Simulation summary

| compound | case | method | remark | result |
|---|---|---|---|---|
| amorphous ternary oxide containing gallium and zinc in a mole ratio of 5 to 1 | O atom (bonded to 3 Ga; 2.87 Å from the defect) at interstitial H (charge -1; as a hydroxyl; nearest metals Zn at 2.5 Å, Ga at 2.5 Å, Ga at 2.5 Å, Ga at 2.6 Å and Ga at 2.8 Å) | HSE06 on r2SCAN geometries | such values missed their lab check; a learned potential made the glass; metals trap two of the electrons; includes a lasting rearrangement of the glass | electric quadrupole coupling constant C_Q of the O-17 nucleus 5.41 MHz |
| amorphous Ga-Zn oxide (Ga:Zn = 1:1) | O atom (bonded to 1 Ga and 2 Zn; 2.54 Å from the defect) at interstitial H (charge -1; as H on metal; nearest metals Zn at 1.6 Å, Zn at 2.2 Å, Zn at 2.4 Å, Zn at 2.8 Å and Ga at 2.8 Å) | HSE06 on r2SCAN geometries | such values missed their lab check; a learned potential made the glass; usually not the lowest form at this charge; includes a lasting rearrangement of the glass | electric quadrupole coupling constant C_Q of the O-17 nucleus 3.40 MHz |
| amorphous In-Ga-Zn oxide (In:Ga:Zn = 2:3:1) | O atom (bonded to 1 In and 2 Ga; 2.84 Å from the defect) at interstitial H (charge +1; as a hydroxyl; nearest metals Ga at 2.3 Å, Ga at 2.6 Å, In at 2.6 Å, In at 3.0 Å and Ga at 3.0 Å) | r2SCAN | such values missed their lab check; a learned potential made the glass | electric quadrupole coupling constant C_Q of the O-17 nucleus 5.23 MHz; EFG asymmetry parameter η 0.29 |
| amorphous In2O3 | O atom (bonded to 4 In at 2.11 to 2.33 Å), non-defective cell, melt-quench realization 6 | r2SCAN | such values missed their lab check; a learned potential made the glass | electric quadrupole coupling constant C_Q of the O-17 nucleus 1.75 MHz; EFG asymmetry parameter η 0.06 |
| amorphous ternary oxide containing gallium and zinc in a mole ratio of 1 to 5 | O atom (bonded to 4 Zn; 3.52 Å from the defect) at interstitial H (charge -1; as a hydroxyl; nearest metals Zn at 2.3 Å, Zn at 2.3 Å, Zn at 2.4 Å, Zn at 2.6 Å and Zn at 2.9 Å) | HSE06 on r2SCAN geometries | such values missed their lab check; a learned potential made the glass; it may ionize in a larger cell; metals trap two of the electrons, and in HSE06 such forms are almost never as stable as charge +1; includes a lasting rearrangement of the glass | electric quadrupole coupling constant C_Q of the O-17 nucleus -1.76 MHz |
| amorphous ternary oxide containing indium and gallium in a mole ratio of 2 to 1 | O atom (bonded to 3 In and 1 Ga; 2.84 Å from the defect) at an O vacancy holding one H (charge -1; as H on metal; the missing O was bonded to 2 In and 1 Ga; nearest metals Ga at 1.9 Å, In at 2.1 Å, In at 2.3 Å, In at 3.2 Å and Ga at 3.3 Å) | HSE06 on r2SCAN geometries | such values missed their lab check; a learned potential made the glass; metals trap two of the electrons, and in HSE06 such forms are almost never as stable as charge +1 | electric quadrupole coupling constant C_Q of the O-17 nucleus -1.12 MHz |
| amorphous ternary oxide containing indium and gallium in a mole ratio of 1 to 5 | O atom (bonded to 3 Ga at 1.88 to 1.92 Å), non-defective cell, melt-quench realization 7 | HSE06 on r2SCAN geometries | such values missed their lab check; a learned potential made the glass | electric quadrupole coupling constant C_Q of the O-17 nucleus 3.82 MHz |
| amorphous ternary oxide containing gallium and zinc in a mole ratio of 2 to 1 | O atom (bonded to 2 Ga and 1 Zn; to 3 Ga and 1 Zn without the defect; 3.59 Å from the defect) at an O vacancy (charge +2; the missing O was bonded to 2 Ga and 1 Zn; nearest metals Zn at 1.7 Å, Ga at 2.2 Å, Ga at 2.6 Å, Ga at 3.1 Å and Zn at 3.1 Å) | r2SCAN | such values missed their lab check; a learned potential made the glass; includes a lasting rearrangement of the glass | electric quadrupole coupling constant C_Q of the O-17 nucleus 5.19 MHz; EFG asymmetry parameter η 0.20 |
| amorphous InGaZnO4 (cooled at 3 K/ps) | O atom (bonded to 1 In and 3 Zn; 2.57 Å from the defect) at an O vacancy (charge +2; the missing O was bonded to 2 In, 1 Ga and 1 Zn; nearest metals Zn at 2.3 Å, Ga at 2.3 Å, In at 2.4 Å, In at 2.4 Å and Zn at 3.7 Å) | HSE06 on r2SCAN geometries | such values missed their lab check; a learned potential made the glass | electric quadrupole coupling constant C_Q of the O-17 nucleus 3.65 MHz |
| a-InGaZnO (In:Ga:Zn = 1:3:6) | O atom (bonded to 1 In, 1 Ga and 2 Zn at 1.86 to 2.18 Å), non-defective cell, melt-quench realization 7 | HSE06 on r2SCAN geometries | such values missed their lab check; a learned potential made the glass | electric quadrupole coupling constant C_Q of the O-17 nucleus 2.79 MHz |
| amorphous In-Zn oxide (In:Zn = 5:1) | O atom (bonded to 3 In; 3.20 Å from the defect) at an O vacancy holding two H (charge 0; as two H on metals; the missing O was bonded to 3 In; nearest metals In at 2.0 Å, In at 2.3 Å, In at 2.5 Å, Zn at 2.9 Å and In at 3.4 Å) | HSE06 on r2SCAN geometries | such values missed their lab check; a learned potential made the glass | electric quadrupole coupling constant C_Q of the O-17 nucleus 5.28 MHz |
| amorphous ternary oxide containing indium and gallium in a mole ratio of 3 to 1 | O atom (bonded to 3 In and 1 Ga at 1.94 to 2.22 Å), non-defective cell, melt-quench realization 5 | HSE06 on r2SCAN geometries | such values missed their lab check; a learned potential made the glass | electric quadrupole coupling constant C_Q of the O-17 nucleus -1.51 MHz |
| a-InGaZnO (In:Ga:Zn = 1:2:1) | O atom (bonded to 1 In, 1 Ga and 1 Zn; 3.74 Å from the defect) at an O vacancy (charge 0; the missing O was bonded to 1 In and 2 Ga; nearest metals Ga at 1.5 Å, Ga at 1.8 Å, In at 2.9 Å, In at 2.9 Å and Zn at 3.2 Å) | r2SCAN | such values missed their lab check; a learned potential made the glass | electric quadrupole coupling constant C_Q of the O-17 nucleus 4.85 MHz; EFG asymmetry parameter η 0.39 |
| amorphous Ga2O3 | O atom (bonded to 3 Ga at 1.86 to 1.93 Å) (the 3rd highest in coupling of 3 such), defect-free, quenched sample 5 | r2SCAN | such values missed their lab check; a learned potential made the glass | electric quadrupole coupling constant C_Q of the O-17 nucleus 4.67 MHz; EFG asymmetry parameter η 0.39 |
| amorphous In-Ga-Zn oxide (In:Ga:Zn = 1:1:4) | O atom (bonded to 1 Ga and 3 Zn; 3.86 Å from the defect) at an O vacancy holding two H (charge +2; as one H on metal and a hydroxyl; the missing O was bonded to 1 In, 1 Ga and 2 Zn; nearest metals Ga at 1.9 Å, Zn at 2.0 Å, In at 2.6 Å, Ga at 3.3 Å and Zn at 3.5 Å) | r2SCAN | such values missed their lab check; a learned potential made the glass; the structure isn't a minimum in HSE06; the sign means little, as η is near 1 | electric quadrupole coupling constant C_Q of the O-17 nucleus 1.43 MHz; EFG asymmetry parameter η 0.99 |
| a-InGaZnO (In:Ga:Zn = 5:1:3) | O atom (bonded to 1 In and 3 Zn; 2.06 Å from the defect) at interstitial H (charge +1; as a hydroxyl; nearest metals Zn at 2.4 Å, Zn at 2.5 Å, Zn at 2.5 Å, In at 2.6 Å and In at 2.7 Å) | LAK on r2SCAN geometries | such values missed their lab check; a learned potential made the glass; the structure isn't a minimum in HSE06; includes a lasting rearrangement of the glass | electric quadrupole coupling constant C_Q of the O-17 nucleus 2.45 MHz |